Computed values

Crystal  Space group  System  Method  Result
HfSnSe2Te2  P-3m1, trigonal  uniaxially strained by -2.4% along [0001]  rVV10  softest optical mode frequency at q = 0 (negative if unstable) 25.17 cm^-1
Rh3CuIn4  P4/mmm, tetragonal  -  r2SCAN meta-GGA  softest optical mode frequency at q = 0 (negative if unstable) 59.19 cm^-1
ThTeF2  Pmmn, orthorhombic  uniaxially strained by -2.4% along [001]  HSE06 hybrid DFT  softest optical mode frequency at q = 0 (negative if unstable) 63.33 cm^-1
Cu2GeSTe2  Imm2, orthorhombic  -  PET-OMat-S (machine-learned potential)  softest optical mode frequency at q = 0 (negative if unstable) 51.14 cm^-1
Ba3Sb2O8  R-3m, rhombohedral  -2.4% (0001) biaxial strain  HSE06 hybrid DFT  softest optical mode frequency at q = 0 (negative if unstable) -59.11 cm^-1
Cs2Na2Mg4As3P  I4mm, tetragonal  at 2 GPa  DFT (PBEsol)  softest optical mode frequency at q = 0 (negative if unstable) 59.27 cm^-1
CuSn  P21/m, monoclinic  -  SevenNet-l3i5 (machine-learned potential)  softest optical mode frequency at q = 0 (negative if unstable) 57.83 cm^-1
ilmenite-type MnNiO3  -  -  r2SCAN meta-GGA  softest optical mode frequency at q = 0 (negative if unstable) 196.9 cm^-1
TiTa2W  P4/mmm, tetragonal  -  DFT (PBEsol)  softest optical mode frequency at q = 0 (negative if unstable) 91.77 cm^-1
Sc3GaAlN5  R3m  -3% uniaxial strain along [0001]  r2SCAN meta-GGA  softest optical mode frequency at q = 0 (negative if unstable) 70.02 cm^-1; average ε∞ 5.837; directionally averaged long-wavelength refractive index 2.416; double refraction (ne − no) -0.054
NaMgLa2  Pmm2, orthorhombic  -  DFT (PBEsol)  softest optical mode frequency at q = 0 (negative if unstable) 58.13 cm^-1
Mg2GeSe4  I-42m, tetragonal  -  HSE06 hybrid DFT  softest optical mode frequency at q = 0 (negative if unstable) 64.58 cm^-1